DFT results

Task: estimate the r²SCAN + T-matrix and Boltzmann transport result for gallium-site lanthanum (La_Ga) in cubic gallium monoarsenide (neutral, La relaxed off the site) (remark: this method missed its lab check; rough, as an atom is too loosely held to be harmonic).
Answer: lattice thermal conductivity (LTC) with 1 × 10^17 defects/cm^3 at T = 300 K 42.3 W/(m·K), phonon heat conductivity for 1 × 10¹⁸ defects per cubic centimetre at 300 K 40.6 W/(m·K), k_L (300 K, defect conc. 1e19 cm⁻³) 32.9 W/(m·K), κ_L at 300 K with 1 × 10²⁰ defects/cm³ 16.5 W/(m·K) and phononic thermal conductivity at 300 K with 1 × 10²¹ defects per cubic centimetre 5.57 W/(m·K)

Q: What does r²SCAN+rVV10 give for Sn at the coincidence interface between Cu(111) and bilayer graphene (substituting on the most compressed Cu site, one solute atom per 0.66 nm², matched at 12:13 surface cells, rotated by 16.1°, graphene strained by -1.5% and -1.5%) (remark: not checked against measurements; an idealized interface, with no sites tried inside the graphene)?
A: The E_seg vs. substitutional solute in bulk Cu (E_seg < 0: segregation favored) is 0.17 eV.

Q: What does LAK give for the Ba-Pd-Sn compound BaPdSn₃ [I4mm] (r2SCAN structure)?
A: The a-axis ρ₀λ figure of merit in the constant-mean-free-path approximation is 17.5 ×10⁻¹⁶ Ω m², the product of bulk resistivity and electron mean free path for current along c, with constant mean free path is 26.4 ×10⁻¹⁶ Ω m² and the resistivity times electron mean free path (same λ for all states, from the directional mean of the conductivity) is 19.7 ×10⁻¹⁶ Ω m².

Q: What does DFT (r2SCAN) give for an O atom (bonded to 2 In and 2 Zn; 3.83 Å from the defect) at interstitial H (charge -1; as a hydroxyl; nearest metals Ga at 2.4 Å, Ga at 2.4 Å, Zn at 2.5 Å, In at 3.1 Å and In at 3.2 Å) in amorphous InGaZnO₄ quenched at 3 K/ps (remark: such values missed their lab check; a learned potential made the glass; metals trap two of the electrons, and in HSE06 such forms are almost never as stable as charge +1; includes a lasting rearrangement of the glass; the sign means little, as η is near 1)?
A: The oxygen-17 quadrupolar coupling C_Q is -2.88 MHz and the EFG asymmetry parameter η is 0.90.